Calculated properties

| crystal | case | theory | Ce effective coordination number | average bond length of Ce [Å] | Hf effective coordination number | average bond length of Hf [Å] | Zr effective coordination number | average bond length of Zr [Å] |
|---|---|---|---|---|---|---|---|---|
| antipolar Pbca-Hf₀.₅Zr₀.₅O₂ with 6.25% of the host cations replaced by cerium | on a (111) polar-phase template at 0% epitaxial strain, in its own energetically favored orientation, one Hf₁₅Zr₁₅Ce₂O₆₄ quasirandom configuration | r2SCAN+rVV10 | 6.8 | 2.264 | 6.9 | 2.140 | 6.8 | 2.152 |